DFT results

[HSE06] Hf4VS8Te2 in P3m1: density of states within about 0.4 eV of the Fermi energy = 0.130 states/eV per atom, spin polarization near the Fermi level = 25.36 %, largest single-site spin moment (m_max) = 1.789 Bohr magnetons